First-principles data

DFT-LDA gives CdSrCuO3 (Imm2) a formation energy of -1.67 eV per atom.
r2SCAN meta-GGA gives SrAl<sub>2</sub>TiO<sub>6</sub> (#155) a formation energy of -3.12 eV per atom.
DFT (PBE) gives barium metagermanate (#38) a formation energy of -2.02 eV per atom.
DFT (PBEsol) predicts that HfTi<sub>4</sub>NbC<sub>6</sub> (#156) has a formation energy of -0.88 eV per atom.